First-principles data

Compound, System, Theory, Remark, Ground-state QTAIM charge of O [e], "Q_Bader of O (final state, incl. core-hole charge) [e]"
amorphous SiO2 with 4.1 OH per nm², "surface O atom (bonded to Si, and to Si of the adsorbate; 0.4 Å below the adsorbate-free surface's top heavy atom) beside the adsorbed product of the step O-H* + Si(OEt)4 → O-Si(OEt)3* + EtOH, coverage 0.69 per nm²", r2SCAN on r2SCAN+rVV10 geometries, "one small patch, and a learned potential made the glass; the surface is metastable, as it has a lower form; the product may have lower forms", -1.62, -0.90